Simulation summary

[GGA-PBEsol] Al₂La₂Ge (space group #63), neutral aluminum vacancy defect (next to 1 Al and 2 Ge), calculated in a cell of 30 atoms: density of states N(E) averaged over approximately EF ± 0.4 eV = 0.744 states/eV per atom
[GGA-PBEsol] Ag₄CuRh₄ (space group #44): density of states N(E) averaged over approximately EF ± 0.4 eV = 1.207 states/eV per atom, ΔH_mix relative to Rh₄Cu₅ (I4/mmm) and Rh₄Ag₅ (I4/mmm) = 19.58 meV atom⁻¹
[r²SCAN+rVV10] delafossite CoPdO₂ (space group #166), tungsten atom occupying a cobalt lattice site, 14.3% W doping: density of states N(E) averaged over approximately EF ± 0.4 eV = 0.418 states/eV per atom
[GGA-PBEsol] L10 IrNb, aluminum atom occupying a niobium lattice site, 6.25% Al doping: density of states N(E) averaged over approximately EF ± 0.4 eV = 0.795 states/eV per atom
[HSE] AgPt₂Mn (space group #123), neutral silver antisite on the manganese site, calculated in a cell of 32 atoms: density of states N(E) averaged over approximately EF ± 0.4 eV = 0.319 states/eV per atom, spin polarization around the Fermi energy = -2.61 %, total magnetic moment per cell = 4.853 Bohr magnetons, max. atomic spin moment ms = 4.367 Bohr magnetons
[GGA-PBEsol] ZnRhCa (space group #12), cadmium atom occupying a zinc lattice site, substituted fraction x = 1/12 (remark: doubtful: it relaxed to a cell whose proportions differ from the given one's by over 8%): density of states N(E) averaged over approximately EF ± 0.4 eV = 0.579 states/eV per atom
[GGA-PBEsol] MoW₅N₆ (space group #156), niobium atom occupying a tungsten lattice site (site 5 of 5), substituted fraction x = 1/20: density of states N(E) averaged over approximately EF ± 0.4 eV = 0.658 states/eV per atom
[r²SCAN+SOC] Cu₇Pt₅ (space group #156), gallium atom occupying a platinum lattice site (site 2 of 5), 20% Ga doping: density of states N(E) averaged over approximately EF ± 0.4 eV = 0.438 states/eV per atom